HSE06+D3(BJ) gives In₃GaTe₂S₂ (space group No. 6) (remark: doubtful: it includes the strain energy of another functional's geometry) an energy of mixing from Ga2TeS and In2TeS in the R3m structure of 32.89 meV/atom.